Simulation summary

Compound & Symmetry & Case & Method & Remark & Result \\
\hline
Al3Hf intermetallic & I4/mmm, #139 & native Hf interstitial, D0_22 phase, most stable open-site configuration found, dumbbells excluded & RPBE + dilute-defect thermodynamics & not checked against measurements & Arrhenius formation energy at 300 °C at exact stoichiometry 3.49 eV; effective formation energy at 300 °C with 0.2 at.% excess Al 4.95 eV; effective formation energy at 300 °C with 0.2 at.% excess Hf 2.76 eV \\
calcium silicide CaSi2 & R-3m, #166 & native Si interstitial, lowest-energy non-dumbbell interstitial found, in an open site & RPBE + dilute-defect thermodynamics & not checked against measurements & Arrhenius formation energy at 300 °C at exact stoichiometry 2.10 eV; effective formation energy at 300 °C with 0.2 at.% excess Ca 2.91 eV; effective formation energy at 300 °C with 0.2 at.% excess Si 1.69 eV \\
Al3Zr intermetallic & I4/mmm, #139 & Zr-on-Al antisite defect, D0_23 phase, Wyckoff position with multiplicity 4 and point symmetry mmm. & r²SCAN + dilute-defect thermodynamics & not checked against measurements & Arrhenius formation energy at 300 °C at exact stoichiometry 2.83 eV; effective formation energy at 300 °C with 0.2 at.% excess Al 4.94 eV; effective formation energy at 300 °C with 0.2 at.% excess Zr 1.19 eV \\
RhAl & Pm-3m & Al vacancy & PBEsol + dilute-defect thermodynamics & the same calculation in r2SCAN missed its lab check on diffusion in compounds & Arrhenius formation energy at 300 °C at exact stoichiometry 0.93 eV; effective formation energy at 300 °C with 0.2 at.% excess Al 1.87 eV; effective formation energy at 300 °C with 0.2 at.% excess Rh -0.03 eV \\
Al6Re & Cmcm & Re on Al's site, site of multiplicity 8 and symmetry m.. & RPBE + dilute-defect thermodynamics & not checked against measurements & Arrhenius formation energy at 300 °C at exact stoichiometry 1.84 eV; effective formation energy at 300 °C with 0.2 at.% excess Al 3.01 eV; effective formation energy at 300 °C with 0.2 at.% excess Re 0.00 eV \\
Pd2Al3 intermetallic & P-3m1, #164 & Al-on-Pd antisite defect & r²SCAN + dilute-defect thermodynamics & not checked against measurements & Arrhenius formation energy at 300 °C at exact stoichiometry 0.57 eV; effective formation energy at 300 °C with 0.2 at.% excess Al -0.01 eV; effective formation energy at 300 °C with 0.2 at.% excess Pd 1.57 eV \\
titanium silicide TiSi2 & Fddd, #70 & vacancy on the Ti sublattice, a < b < c & RPBE + dilute-defect thermodynamics & the same calculation in r2SCAN missed its lab check on diffusion in compounds & Arrhenius formation energy at 300 °C at exact stoichiometry 2.31 eV; effective formation energy at 300 °C with 0.2 at.% excess Si 0.44 eV; effective formation energy at 300 °C with 0.2 at.% excess Ti 3.85 eV \\
Ru2Al3 intermetallic & I4/mmm, #139 & vacancy on the Ru sublattice & r²SCAN + dilute-defect thermodynamics & this method missed its lab check on diffusion in compounds; uses lower magnetic states in which it wasn't relaxed & Arrhenius formation energy at 300 °C at exact stoichiometry 2.09 eV; effective formation energy at 300 °C with 0.2 at.% excess Al 0.98 eV; effective formation energy at 300 °C with 0.2 at.% excess Ru 3.20 eV \\
Al3Sc intermetallic & Pm-3m, #221 & native Al interstitial, lowest-energy non-dumbbell interstitial found, in an open site & r²SCAN + dilute-defect thermodynamics & not checked against measurements & Arrhenius formation energy at 300 °C at exact stoichiometry 3.09 eV; effective formation energy at 300 °C with 0.2 at.% excess Al 2.66 eV; effective formation energy at 300 °C with 0.2 at.% excess Sc 3.53 eV \\
Ta2Si & I4/mcm & Ta on Si's site paired with interstitial Si, lowest such form found & RPBE + dilute-defect thermodynamics & not checked against measurements & Arrhenius formation energy at 300 °C at exact stoichiometry 6.94 eV; effective formation energy at 300 °C with 0.2 at.% excess Si 7.75 eV; effective formation energy at 300 °C with 0.2 at.% excess Ta 5.83 eV \\
Al4Ca intermetallic & I4/mmm, #139 & Al-on-Ca antisite defect & r²SCAN + dilute-defect thermodynamics & not checked against measurements & Arrhenius formation energy at 300 °C at exact stoichiometry 1.05 eV; effective formation energy at 300 °C with 0.2 at.% excess Al 0.09 eV; effective formation energy at 300 °C with 0.2 at.% excess Ca 3.89 eV \\
OsSi & Pm-3m & Si on Os's site & r²SCAN + dilute-defect thermodynamics & not checked against measurements; uses lower magnetic states in which it wasn't relaxed & Arrhenius formation energy at 300 °C at exact stoichiometry 2.92 eV; effective formation energy at 300 °C with 0.2 at.% excess Os 4.69 eV; effective formation energy at 300 °C with 0.2 at.% excess Si 1.14 eV \\